gas-phase reaction GaMe2(NEtMe) → GaMe2(NHMe) + C2H4 by ωB97M(2)//PBE0-D3(BJ) (remark: not checked against measurements) => ΔH‡ (298 K), one step 286.9 kJ mol⁻¹
gas-phase reaction BH3 + HF → BH2F + H2 by PBE0-D3(BJ) (remark: not checked against measurements; the barrier from the reactants' complex may be much higher) => apparent enthalpy barrier of the single step at 298 K, relative to infinitely separated reactants 21.5 kJ mol⁻¹, Eyring activation entropy of one step at 298 K and 1 bar, with separated reactants as reference -123 J/(mol K)
the gas-phase ligand exchange BCl3 + Zn(C2H5)2 → BCl2CH2CH3 + Zn(C2H5)Cl by r²SCAN-D4//ωB97X-D3(BJ) (remark: not checked against measurements) => ΔH‡(298 K) relative to separated reactants on the singlet surface 7.6 kJ mol⁻¹
gas-phase reaction Y(EtCp)3 + NH3 → Y(EtCp)2(NH2) + EtCpH by ωB97M-V//PBE0-D3(BJ) (remark: not checked against measurements; the saddle lies below the separated products; the barrier from the reactants' complex may be much higher) => apparent enthalpy barrier of the single step at 298 K, relative to infinitely separated reactants 61.1 kJ mol⁻¹, apparent Gibbs free energy barrier of the single step at 298 K and 1 bar, relative to infinitely separated reactants 108 kJ mol⁻¹, apparent Gibbs free energy barrier of the single step at 500 K and 1 bar, relative to infinitely separated reactants 141 kJ mol⁻¹, apparent Gibbs free energy barrier of the single step at 700 K and 1 bar, relative to infinitely separated reactants 173 kJ mol⁻¹
ligand-exchange pathway from HfCl4 + SiH(CH3)3 to HfHCl3 + SiCl(CH3)3 in the gas phase by ωB97M-V//ωB97X-D3(BJ) (remark: not checked against measurements) => ΔH‡(298 K) relative to separated reactants on the singlet surface 91.2 kJ mol⁻¹
oxidative addition reaction Ir(CH2CHCH2)(CO)3 + HCl → IrH(CH2CHCH2)Cl(CO)3 in the gas phase by CCSD(T)//ωB97X-D3(BJ) (remark: the same calculation in ωB97M-V missed its lab check on activation energies; its basis overbinds saddles with such heavy atoms, so the barrier is probably too low) => ΔH‡(298 K) relative to separated reactants on the singlet surface 102.6 kJ mol⁻¹
gas-phase reaction SiF3(StBu) → SiF3(SH) + Me2C=CH2 by ωB97M-V//PBE0-D3(BJ) (remark: not checked against measurements) => ΔH‡ (298 K), one step 183.1 kJ mol⁻¹, Gibbs activation energy of the one-step reaction at 298 K and 1 bar 177 kJ mol⁻¹, Gibbs activation energy of the one-step reaction at 500 K and 1 bar 175 kJ mol⁻¹, Gibbs activation energy of the one-step reaction at 700 K and 1 bar 172 kJ mol⁻¹
gas-phase reaction Zr(nPr)(OMe)3 → ZrH(OMe)3 + propene by CCSD(T)//PBE0-D3(BJ) (remark: not checked against measurements) => ΔH‡ (298 K), one step 129.2 kJ mol⁻¹
oxidative addition step from Ru(dmbd)(CO)2 and NH3 to RuH(dmbd)(NH2)(CO)2 (gas phase), dmbd: 2,3-dimethylbutadiene by ωB97M-V//ωB97X-D3(BJ) (remark: this method missed its lab check on activation energies) => ΔH‡(298 K) relative to separated reactants on the singlet surface 76.9 kJ mol⁻¹
gas-phase reaction SiH3CH3 → SiHCH3 + H2 by r²SCAN-D4//PBE0-D3(BJ) (remark: the same calculation in ωB97M-V missed its lab check on main-group barriers; the saddle lies below the separated products) => enthalpy of activation at 298 K for a single step 239.6 kJ mol⁻¹
gas-phase oxidative addition Rh(C2H4)2(acac) + SiH4 → RhH(C2H4)2(SiH3)(acac), acac: acetylacetonate by ωB97M-V//ωB97X-D3(BJ) (remark: this method missed its lab check on activation energies) => ΔH‡(298 K) relative to separated reactants on the singlet surface 24.2 kJ mol⁻¹
the gas-phase reaction SbH2(OEt) → SbH3 + MeCHO by ωB97M-V//PBE0-D3(BJ) in PySCF (remark: not checked against measurements) => ΔH‡ (298 K), one step 224.7 kJ mol⁻¹
oxidative addition reaction W(CO)5 + HCl → WHCl(CO)5 in the gas phase by PW6B95-D3(BJ)//ωB97X-D3(BJ) (remark: the same calculation in ωB97M-V missed its lab check on activation energies) => ΔH‡(298 K) relative to separated reactants on the singlet surface -22.1 kJ mol⁻¹
ligand-exchange pathway from MoF6 + Zn(C2H5)2 to Mo(C2H5)F5 + Zn(C2H5)F in the gas phase by PBE0-D3(BJ)//ωB97X-D3(BJ) (remark: not checked against measurements) => ΔH‡(298 K) relative to separated reactants on the singlet surface 32.8 kJ mol⁻¹
gas-phase reaction TiHI3 → TiI2 + HI by PBE0-D3(BJ) (remark: not checked against measurements; the saddle lies below the separated products; the functionals disagree widely; the products need a change of spin) => ΔH‡ (298 K), one step 179.0 kJ mol⁻¹, single-step entropy of activation, ΔS‡, at 298 K and 1 bar 29 J/(mol K)
the gas-phase reaction GeH3(OMe) → GeH4 + HCHO by PBE0-D3(BJ) (remark: not checked against measurements; a structure keeps a stray imaginary mode) => ΔH‡ (298 K), one step 268.9 kJ mol⁻¹, single-step entropy of activation, ΔS‡, at 298 K and 1 bar -5 J/(mol K)
gas-phase reaction HF + Si(CH3)(OSiH3)3 → CH4 + SiF(OSiH3)3, second reactant: a molecular model of a methyl; surface modeled: a low-k organosilicate by CCSD(T)//ωB97X-D3(BJ) (remark: not checked against measurements) => ΔH‡(298 K) relative to separated reactants on the singlet surface 150.2 kJ mol⁻¹
gas-phase abstraction Al(CH3CH(CH3)O)(CH3)2 + CH3 → Al(CH3CH(CH2)O)(CH3)2 + CH4 by ωB97M-V//ωB97X-D3(BJ) (remark: this method missed its lab check on activation energies) => activation enthalpy at 298 K relative to the separated reactants on the doublet surface 50.6 kJ mol⁻¹
gas-phase reaction W(NEtMe)5 → W(NHMe)(NEtMe)4 + C2H4 by ωB97M(2)//PBE0-D3(BJ) (remark: not checked against measurements) => ΔH‡ (298 K), one step 236.1 kJ mol⁻¹
addition reaction MoO2I2 + HCl → MoO(OH)ClI2 in the gas phase by r²SCAN-D4//ωB97X-D3(BJ) (remark: not checked against measurements; part of the path wasn't followed, so the barrier may be higher) => ΔH‡(298 K) relative to separated reactants on the singlet surface 39.7 kJ mol⁻¹
gas-phase reaction Ni(acac)2 → Ni(acac)(CH3) + CH3C(O)CHCO, acac: acetylacetonate by PBE0-D3(BJ) (remark: the same calculation in ωB97M-V missed its lab check on main-group barriers; the saddle lies below the separated products; a ground state's spin is unsure; a bond opens before this saddle, over an unknown barrier; the products need a change of spin) => enthalpy of activation at 298 K for a single step 206.5 kJ mol⁻¹, single-step activation entropy at 298 K and 1 bar 5 J/(mol K)
gas-phase reaction SiH3(nBu) → SiH4 + C4H8, C4H8: 1-butene by r²SCAN-D4//PBE0-D3(BJ) (remark: not checked against measurements) => ΔH‡ (298 K), one step 289.2 kJ mol⁻¹
the gas-phase reaction La(vinyl)3 → LaH(vinyl)2 + C2H2 by ωB97M-V//PBE0-D3(BJ) (remark: not checked against measurements; the saddle lies below the separated products) => ΔH‡ (298 K), one step 152.4 kJ mol⁻¹, Gibbs activation energy of the one-step reaction at 298 K and 1 bar 153 kJ mol⁻¹, Gibbs activation energy of the one-step reaction at 500 K and 1 bar 153 kJ mol⁻¹, Gibbs activation energy of the one-step reaction at 700 K and 1 bar 153 kJ mol⁻¹
gas-phase reaction PH3 + NH3 → PH2(NH2) + H2 by r²SCAN-D4//PBE0-D3(BJ) (remark: not checked against measurements; the barrier from the reactants' complex may be much higher) => apparent enthalpy barrier of the single step at 298 K, relative to infinitely separated reactants 243.7 kJ mol⁻¹
gas-phase metathesis of ZrCl4 with SiH3N(CH3)2 to form Zr(N(CH3)2)Cl3 and SiH3Cl by PBE0-D3(BJ)//ωB97X-D3(BJ) (remark: not checked against measurements) => ΔH‡(298 K) relative to separated reactants on the singlet surface 19.2 kJ mol⁻¹
the gas-phase reaction Ru(dmbd)(CO)2 + Si(NH2)(OSiH3)3 → RuH(NHSi(OSiH3)3)(dmbd)(CO)2, second reactant: a molecular model of an amino group on oxide; surface modeled: silicon oxynitride; dmbd: 2,3-dimethylbutadiene by r²SCAN-D4//ωB97X-D3(BJ) (remark: not checked against measurements) => ΔH‡(298 K) relative to separated reactants on the singlet surface 53.8 kJ mol⁻¹
gas-phase reaction TiCp(OMe)3 + H2O → Ti(OH)(OMe)3 + CpH by ωB97M(2)//PBE0-D3(BJ) (remark: not checked against measurements; the barrier from the reactants' complex may be much higher) => apparent enthalpy barrier of the single step at 298 K, relative to infinitely separated reactants 88.3 kJ mol⁻¹
gas-phase reaction PH2(NiPr2) → PH2(NHiPr) + propene by ωB97M(2)//PBE0-D3(BJ) (remark: not checked against measurements) => ΔH‡ (298 K), one step 282.0 kJ mol⁻¹
the gas-phase reaction cyclo[C(CH2CH3)(SiCl3)CHCHCHCH] → cyclo[C(CHCH3)CHCHCHCH] + SiHCl3 by RPBE//PBE0-D3(BJ) (remark: the same calculation in ωB97M-V missed its lab check on main-group barriers) => enthalpy of activation at 298 K for a single step 273.6 kJ mol⁻¹
the gas-phase ligand exchange WOCl4 + Zn(C2H5)2 → WO(C2H5)Cl3 + Zn(C2H5)Cl by PW6B95-D3(BJ)//ωB97X-D3(BJ) (ωB97X-V for some structures) (remark: not checked against measurements) => ΔH‡(298 K) relative to separated reactants on the singlet surface -29.7 kJ mol⁻¹
gas-phase silylation reaction Al(CH3)3 + SiH2Cl2 → Al(SiHCl2)(CH3)2 + CH4 by ωB97M-V//ωB97X-D3(BJ) (remark: not checked against measurements) => ΔH‡(298 K) relative to separated reactants on the singlet surface 128.7 kJ mol⁻¹
gas-phase reaction CoCp(CO) + SiH3OH → CoH(OSiH3)Cp(CO), second reactant: a molecular model of a lone silanol, in its smallest model; surface modeled: silica by PBE0-D3(BJ)//ωB97X-D3(BJ) (remark: not checked against measurements) => enthalpic barrier at 298 K from infinitely separated reactants along the triplet reaction path 121.5 kJ mol⁻¹